Simulation summary

Compound & Symmetry & Case & Functional & Remark & Result \\
\hline
TaWReP3 & Cm & - & r²SCAN & - & electronic density of states near the Fermi level (within about 0.2 eV) 0.375 states/eV per atom \\
MgPb2S2Se & Immm & - & GGA-PBE & without LO-TO splitting & highest optical phonon frequency at Γ 207 cm⁻¹ \\
ordered Mg$_{0.2}$Zn$_{0.8}$S & No. 160 & at a pressure of 4 GPa & LDA & - & CBM effective mass 0.19 mₑ \\
CO$_{4}$Sn & No. 3 & - & GGA-PBEsol & - & computed E$_{gap}$ 1.8 eV \\